First-principles data

At the HSE06 level, Li on Zn's site next to Na on Zn's site in wurtzite ZnO in P63mc (charge -1, spin 1/2, about C1 symmetry, nucleus: Zn with 4 O at 1.94 to 2.01 Å, 2.01 Å from the atom with the most spin) shows a zinc-67 nuclear quadrupole coupling constant (NQCC) of 15.3 MHz, a η of 0.38, a spin-up minus spin-down electron count in the atom's Voronoi cell of 0.007 electrons, a spin-up minus spin-down s occupation in the atom's PAW sphere of -0.004 electrons, an integrated p spin density inside the atomic PAW sphere of -0.007 electrons and a d-projected spin magnetization within the atom's PAW sphere of 0.018 electrons.

According to B2GP-PLYP-D3(BJ)//ωB97X-D3(BJ), the gas-phase dissociative electron attachment e⁻ + Fe(acac)3 → Fe(acac)2 + acac⁻ (acac: acetylacetonato) (remark: not checked against measurements) has a thermochemical reaction threshold ΔE(0 K) of -0.58 eV.

According to r²SCAN, Si-site Nb in the core of the 30° Si-core Shockley partial in SiC in F-43m (Burgers vector 1/6⟨112⟩, line along ⟨110⟩, glide plane (111), core structure: glide set, with its core atoms paired along the line, one defect per 12.3 Å of line) (remark: this method missed its lab check in Si) has a segregation energy to the dislocation for charge state +1, sign chosen so that positive means attraction of 0.73 eV.

At the HSE06 level, oxygen vacancy with 2 incorporated hydrogen atoms near the interface of amorphous HfO2 on amorphous InGaZnO4 (a-InGaZnO4 side of interface 2, d = 2.0 Å) (remark: one site in one model; the passivant doesn't stay bonded at the defect) shows a net spin magnetic moment in charge state +4 of 0.00 μB.

According to LAK on r2SCAN geometries, CdTe (space group F-43m) doped with 9.0×10²⁰ cm⁻³ Br occupying 6.25% of the Te sublattice (periodic dopant array, charge state q = 0, cell fixed to the undoped r2SCAN+rVV10 lattice, no SOC) (remark: the same calculation in HSE06 missed its lab check; the sampled k-points may miss some valleys) has a m*_opt (electrons) of 0.372 m0 and a ħω_p of 1.83 eV.

At the PBEsol on HSE06 geometries level, the Ti_Zr–C_O pair in baddeleyite (ZrO2) (charge -1, spin 1/2, on the O site with 4 Zr at a mean 2.21 Å, about C1 symmetry, nucleus: Ti with 6 O at 1.91 to 2.42 Å and 1 C at 1.99 Å, part of the defect, 1.99 Å from the atom with the most spin) (remark: this charge is never the stable one) shows a spin-up minus spin-down electron count in the atom's Voronoi cell of -0.012 electrons.

At the r2SCAN ΔSCF on r2SCAN+rVV10 geometries level, a surface O atom (bonded to Si, and to Ga of the adsorbate; 0.3 Å below the adsorbate-free surface's top heavy atom) beside the adsorbed product of the step O-GaEt2* → O-Ga(CH2CH2)* + C2H6 (earlier: GaEt3 binds at O-H and loses Et as C2H6) on α-cristobalite SiO2(101) slab with single (Q3) silanols at a coverage of 4.9 nm⁻² (θ = 0.61 nm⁻²) (remark: its lab check passed, but had no case like this; the product may have lower forms) shows a binding energy Eb of the oxygen 1s level with respect to the vacuum level of the surface without adsorbates (calibrated to one measured line) of 536.80 eV, an O 1s CLS relative to the substrate component of -1.17 eV, an O 1s core-level shift excluding final-state screening, relative to the same line of the substrate of -0.69 eV and a final-state contribution to the O 1s core-level shift relative to the substrate peak of -0.48 eV.

At the DD-PBE0 on HSE06 geometries level, the W_Hf–Si_Hf pair in baddeleyite-type HfO2 (charge -2, spin 1, about C1 symmetry, nucleus: O with 3 Hf at 2.04 to 2.15 Å, 2.76 Å from the atom with the most spin) (remark: may be spin-contaminated) shows an a_iso(¹⁷O) of -19.2 MHz, an axial component of the ¹⁷O hyperfine tensor, (A∥ − A_iso)/2 of -2.52 MHz, a ¹⁷O CQ of 1.90 MHz and a spin-up minus spin-down electron count in the atom's Voronoi cell of 0.055 electrons.

According to r2SCAN+rVV10, the (0001) surface of GaN, three quarters of its topmost gallium atoms capped by NH2 and the remainder by NH3, following adsorption of 5.7 HCl per square nanometer (1.05 nm² slab cell) (remark: a rebuilt layer, which a real surface needn't reach; the polar slab has an unscreened field) has a mean Bader charge (added Cl held by hydrogen bonds alone) of -0.79 e.

According to transition-state theory on HSE06-D3(BJ) on r2SCAN+rVV10 geometries, one O atom on free-standing graphene with a Stone-Thrower-Wales defect (remark: not checked against measurements; bonds of the sheet break open; only between two bound sites, not for getting free; rough, by a factor of ten or more; no tunnelling) has a log10 of the rate constant in s⁻¹ for crossing the barrier through the sheet from the landing site at 25 °C of -25.1 and a log10 of the rate constant in s⁻¹ for crossing the barrier through the sheet from the landing site at 400 °C of -3.9.

At the transition-state theory on HSE06-D3(BJ)//r2SCAN+rVV10 level, the etch step (*Ge)SiBr3 + HCl(g) → *GeH + SiBr3Cl(g) (HCl breaking the last Si-Ge back bond) on slab of Ge(111) whose top-layer atoms are each capped with one H (A_cell = 1.25 nm²) (remark: r2SCAN+rVV10 missed its lab check on barriers) shows a log₁₀ of the barrier-crossing rate (s⁻¹ per free site) from the gas phase at 25 °C and 1 Torr of -30.0, a log₁₀ of the barrier-crossing rate (s⁻¹ per free site) from the gas phase at 250 °C and 1 Torr of -15.9, a log₁₀ of the barrier-crossing rate (s⁻¹ per free site) from the gas phase at 600 °C and 1 Torr of -8.3, a log₁₀[k(25 °C)/s⁻¹] for reaction from the adsorbed complex of -25.5, a log₁₀[k(250 °C)/s⁻¹] for reaction from the adsorbed complex of -9.9 and a log₁₀[k(600 °C)/s⁻¹] for reaction from the adsorbed complex of -1.6.

According to PBEsol on HSE06 geometries, the Sn_Ga–Li_Ga pair in beta-Ga2O3 (charge +1, spin 1, on the Ga site with 4 O at a mean 1.84 Å and the Ga site with 6 O at a mean 2.00 Å, about Cs symmetry, nucleus: Ga with 4 O at 1.82 to 1.86 Å, 3.3 Å from the atom with the most spin) (remark: the isotropic part lacks core polarization) has an A_iso(⁶⁹Ga) of -19.9 MHz and a ⁶⁹Ga anisotropic hyperfine parameter b (A∥ = a + 2b) of 0.58 MHz.